Calculated properties

amorphous In-Ga-Zn oxide (In:Ga:Zn = 5:1:3), Ga atom (bonded to 4 O; to 6 O without the defect; 3.17 Å from the defect) at interstitial H (charge -1; as H on metal; nearest metals Zn at 1.7 Å, Zn at 1.9 Å, In at 2.3 Å, Ga at 2.4 Å and Zn at 3.1 Å); HSE06 on r2SCAN geometries (remark: such values missed their lab check; a learned potential made the glass; usually not the lowest form at this charge); ⁷¹Ga quadrupole coupling constant (C_Q) 28.2 MHz
amorphous In-Ga oxide (In:Ga = 1:1), O atom (bonded to 2 In and 1 Ga; 2.20 Å from the defect) at an O vacancy holding one H (charge -1; as H on metal; the missing O was bonded to 1 In and 2 Ga; nearest metals Ga at 2.0 Å, Ga at 2.2 Å, In at 2.3 Å, In at 2.8 Å and In at 3.5 Å); HSE06 on r2SCAN geometries (remark: such values missed their lab check; a learned potential made the glass; metals trap two of the electrons, and in HSE06 such forms are almost never as stable as charge +1; includes a lasting rearrangement of the glass); ¹⁷O C_Q 4.83 MHz
InGaZnO4 in P2/m, Au_Ga, Ga and Zn ordered in rows, charge -1, spin 1/2, about Cs symmetry, nucleus: Au with 5 O at 2.07 to 2.35 Å, part of the defect and with the most spin; HSE (remark: transition-metal guests' couplings missed their lab check; the orbital term is left out, and may be large); A_iso(¹⁹⁷Au) -15.0 MHz; dipolar part T of the ¹⁹⁷Au hyperfine coupling (A∥ = a_iso + 2T) 24.2 MHz
AlH3Cl(ads) → AlH3(ads) + Cl(ads) on Al/Cu-terminated θ-CuAl2(101); harmonic transition-state theory on r2SCAN+rVV10//rev-vdW-DF2 (remark: the same calculation in rev-vdW-DF2 missed its lab check on barriers); log₁₀ of the forward rate constant kf (s⁻¹) at 200 °C 11.1; log₁₀ of the forward rate constant kf (s⁻¹) at 300 °C 11.4; log₁₀ of the forward rate constant kf (s⁻¹) at 400 °C 11.6; log10 of the reverse rate constant in s⁻¹ at 300 °C, per site at unit coverages 9.4
Si on Ga's site with added H near the interface of Al2O3 on cation-terminated In0.5Ga0.5As(001), 3.7 Å inside In0.5Ga0.5As from interface 1, the cation-terminated top In0.5Ga0.5As (001) surface capped by Al2O3; r²SCAN (remark: one site in one model; the passivant doesn't stay bonded at the defect; this method missed its lab check); As–H bond length in charge state +2 1.510 angstrom; As-H stretch harmonic vibrational frequency in the +2 charge state 2192 cm⁻¹; anharmonic ν(As-H), q = +2 2109 cm⁻¹; harmonic As-D stretching-mode wavenumber in the +2 charge state 1561 cm⁻¹; anharmonic stretch wavenumber of the As-D bond, charge +2 1519 cm⁻¹
a-HfO2/a-In2O3 interface with a nearby oxygen vacancy, interface 1, depth 3.7 Å into a-In2O3, 3 indium neighbors; HSE (remark: one site in one model; one charge is only metastable; the glass itself may hold the carrier; a lower structure may be missing; this method missed its lab check); Fermi level above the amorphous HfO2 VBM at which charge states +2 and 0 have equal formation energy 2.31 eV; (+2/0) charge transition level below the CBM of amorphous HfO2 3.25 eV
aqueous [Ni(NH3)5(H2O)]³⁺, octahedral, doublet; ωB97M-V/SMD//B3LYP-D4 with 12 explicit outer waters; net intrinsic atomic orbital charge of the outer-sphere water molecules 0.43 e
the reaction Si3H8* → SiH3SiHSiH3* + H* on Si-terminated tetragonal MoSi2(112) precovered with 6.5 Br per nm², 1.24 nm² cell; harmonic transition-state theory on RPBE//rev-vdW-DF2 (remark: the layer has a lower arrangement that the search missed; the surface itself rearranges; the layer rearranges into a higher form than its reference, and a lower one may exist); log10(sr) at 300 °C, with sr the reactive sticking coefficient without blocking by the layer -27.6
a single Mo adatom on two layers of pseudomorphic Cu on Pt(111); RPBE (remark: not checked against measurements; the adatom is metastable, as it's lower once it enters or rearranges the surface; it may sink or react before it hops; it's partly embedded in the top layer; functionals disagree on its spin; the added element's arrangement is assumed); hopping barrier along the easiest diffusion direction 0.268 eV; activation energy for adatom exchange with a surface atom 0.089 eV
thermal ALD of ScSi on Sc/Si-terminated ScSi(010) (axes c < a < b) from Sc(N(CH3)2)3, then Si2H6, doses: 10 Pa for 2 s then 100 Pa for 10 s, with 5 s purges; a mean-field microkinetic model on rev-vdW-DF2 (worse than guessing on published processes) (remark: this model missed its lab check; the model has no silicide that is richer in Si; growth from the precursor alone may be false; the model has no sink for the precursor's carbon, so any that stays limits growth; saturation is unsure, as dense layers rebuild the surface; no growth of ScSi, with solid SiC favoured; that may be false, as this functional puts deposition too far uphill); net growth per cycle of scandium at a deposition temperature of 100 °C 0.00 atoms/nm²
solid Mn(C2H12B2N)2 (C2H12B2N has SMILES [BH3-][N+]([BH3-])(C)C), crystalline molecular solid, I-42d symmetry, primitive-cell Z = 4; rev-vdW-DF2 (remark: this method missed its lab check on differences between like compounds; melting and decomposition are ignored; this method overstates metal-organics' vapor pressures, on average over tenfold; this functional's sublimation energies depend on the pseudopotentials); decimal logarithm of the saturated vapour pressure in Pa at 25 °C -1.4; decimal logarithm of the saturated vapour pressure in Pa at 50 °C -0.1; decimal logarithm of the saturated vapour pressure in Pa at 100 °C 1.9; decimal logarithm of the saturated vapour pressure in Pa at 150 °C 3.5; equilibrium sublimation temperature at p = 1 Torr 379 K
clean (110)-oriented tungsten surface, one impact of a neutral 50 eV Ar atom, incident along the normal, aimed at a point 0.1 Å from the middle of the widest gap between the top atoms, trajectory axis 1.57 Å from a surface-top W and 1.73 Å from another surface-top W, slab temperature 0 K; r2SCAN molecular dynamics (remark: not checked against measurements; one trajectory, not a mean); number of broken bonds remaining in the slab 0.00
amorphous gallium zinc oxide with an atomic Ga:Zn ratio of 5:1, O atom (bonded to 3 Ga; 3.03 Å from the defect) at an O vacancy (charge +2; the missing O was bonded to 3 Ga; nearest metals Ga at 2.0 Å, Ga at 2.1 Å, Ga at 2.7 Å, Ga at 2.9 Å and Ga at 3.3 Å); r²SCAN (remark: not checked against measurements; a learned potential made the glass; includes a lasting rearrangement of the glass; without the cell's charged background, about 0.2 eV higher per unit of positive charge; with the core hole its sign may differ); initial-state O 1s core-level shift (CLS) from the mean O binding energy in the defect-free film -0.01 eV; initial-state oxygen 1s core-electron binding energy minus that of the same atom without the defect -0.25 eV
reaction Rh(acac)(cod)* → Rh(acac)* + cod* on Rh(111) precovered with 10.2 H per nm², 1.57 nm² cell, acac: acetylacetonate, cod: 1,5-cyclooctadiene; rev-vdW-DF2 (remark: this method missed its lab check on clean surfaces' barriers; only an estimate, as no saddle converged); intrinsic activation energy of the surface step, from the adsorbed reactant 1.91 eV; Ea,app (from the gas-phase reactant) -0.43 eV
loss of one O atom from adsorbed IrO2 to the Ir(100) surface, leaving IrO* and O*; harmonic transition-state theory on RPBE//rev-vdW-DF2; log₁₀ of the forward rate constant kf (s⁻¹) at 200 °C 9.8; log₁₀ of the forward rate constant kf (s⁻¹) at 300 °C 10.4; log₁₀ of the forward rate constant kf (s⁻¹) at 400 °C 10.8; log10 of the reverse rate constant in s⁻¹ at 300 °C, per site at unit coverages 2.3
diamond cubic Si in Fd-3m, Ge_Si-Si_i associate, M_tot = 1 μ_B at q = +1, M_tot = 0 μ_B at q = 0, metastable state at q = 0; r²SCAN (remark: one charge is never the lowest (negative U); it has rearranged away from the named sites); total mass-weighted distortion ΔQ (+1/0) 4.48 amu^½ Å; max. atomic displacement, +1/0 0.78 angstrom
a-In–Ga–Zn–O with cation ratio In:Ga:Zn = 1:3:2, O atom (bonded to 2 Ga and 1 Zn; 3.66 Å from the defect) at an O vacancy holding two H (charge +2; as one H on metal and a hydroxyl; the missing O was bonded to 2 Ga and 2 Zn; nearest metals Zn at 1.5 Å, Ga at 1.9 Å, Zn at 2.2 Å, Ga at 2.3 Å and Ga at 3.3 Å); r²SCAN (remark: not checked against measurements; a learned potential made the glass; without the cell's charged background, about 0.2 eV higher per unit of positive charge; with the core hole its sign may differ); initial-state O 1s core-level shift (CLS) from the mean O binding energy in the defect-free film 0.02 eV; initial-state oxygen 1s core-electron binding energy minus that of the same atom without the defect 0.04 eV
amorphous indium gallium oxide with an atomic In:Ga ratio of 1:5, Ga atom (with a share of the trapped electrons; neighbours O at 1.86, 1.89 and 1.90 Å; nearest metal In at 2.62 Å; 4.11 Å from the defect) at interstitial H (charge -1; as a hydroxyl; nearest metals Ga at 2.3 Å, Ga at 2.7 Å, Ga at 2.7 Å, Ga at 2.7 Å and In at 2.8 Å); HSE06 on r2SCAN geometries (remark: such values missed their lab check; a learned potential made the glass; metals trap two of the electrons, and in HSE06 such forms are almost never as stable as charge +1; includes a lasting rearrangement of the glass); ⁷¹Ga quadrupole coupling constant (C_Q) 13.6 MHz; EFG asymmetry parameter η 0.82
the aqueous cleavage of the Si-N bond of SiF2-NH in the ring SiF2NH(SiH2NH)3 (a cluster model of silicon nitride) by H3PO4, 3 further explicit waters, etchant at 1 mol/L, associative path; ωB97M-V/SMD//B3LYP-D4 (remark: this method missed its lab check); Gibbs free energy of the reactant complex relative to the separated reactants at 25 °C 29.3 kJ mol⁻¹; free energy of TS1 (Si–O formation with H transfer) relative to the isolated reactants at 25 °C 49.3 kJ mol⁻¹; G(first intermediate, adduct) − G(separated reactants) at 25 °C -8.0 kJ mol⁻¹; relative Gibbs energy of the adduct INT2 (25 °C, separated reactants as zero) -2.8 kJ mol⁻¹; ΔG‡(TS2) with respect to the separated reactants for Si–N bond scission at 25 °C 27.0 kJ mol⁻¹; G_rel of the product complex (25 °C, reference: infinitely separated reactants) -36.1 kJ mol⁻¹
gaseous BF(OH2), name: aquafluoroboron; G0W0@ωB97X-D3(BJ)//ωB97X-D3(BJ); electron binding energy of occupied level 1, numbered downward from the highest with degenerate levels taken together 10.6 eV; electron binding energy of occupied level 2, numbered downward from the highest with degenerate levels taken together 12.8 eV; electron binding energy of occupied level 3, numbered downward from the highest with degenerate levels taken together 14.8 eV; electron binding energy of occupied level 4, numbered downward from the highest with degenerate levels taken together 18.1 eV; electron binding energy of occupied level 5, numbered downward from the highest with degenerate levels taken together 19.0 eV
a-In–Ga–Zn–O with cation ratio In:Ga:Zn = 1:1:2, Zn atom (bonded to 3 O and 1 H; to 4 O without the defect; 1.87 Å from the defect) at an O vacancy holding one H (charge +1; as H on metal; the missing O was bonded to 1 Ga and 2 Zn; nearest metals Ga at 1.9 Å, Zn at 1.9 Å, Zn at 2.5 Å, Ga at 3.3 Å and Zn at 3.4 Å); HSE06 on r2SCAN geometries (remark: such values missed their lab check; a learned potential made the glass; the sign means little, as η is near 1); QCC C_Q for Zn-67 27.8 MHz
polar Pca2₁ phase of ZrO2 with 6.25 cat.% Ge and 6.25 cat.% Sn, fully relaxed, single Zr28Ge2Sn2O64 SQS; r2SCAN+rVV10; mean static dielectric constant at fixed strain 29.5; low-frequency dielectric constant along [100], the long axis, at constant strain 19.6; low-frequency dielectric constant along [010], clamped cell 30.5; static dielectric constant along the polar c axis at fixed strain 38.3
bulk solid SrF2 in Fm-3m, etch reaction SrF2(s) + 2 CO(g) → SrF2(CO)2(g); HSE06-D3(BJ)//r2SCAN+rVV10 (remark: only r2SCAN+rVV10 has a lab check's verdict); ΔE_rxn per atom removed (overall reaction) 3.99 eV
surface reaction HCOOH_ads → HCO_ads + OH_ads on Ru(10-15) with an O precoverage of 8.9 × 10¹⁴ atoms/cm², surface cell area 1.35 nm²; harmonic transition-state theory on optB88-vdW//rev-vdW-DF2 (remark: the same calculation in rev-vdW-DF2 missed its lab check on clean surfaces' barriers; the layer rearranges into a higher form than its reference, and a lower one may exist; the barrier may be too high, as the path starts above the reactants' lowest state; the search may have missed a lower arrangement of the layer); log10 of the reverse rate constant in s⁻¹ at 300 °C, per site at unit coverages 3.6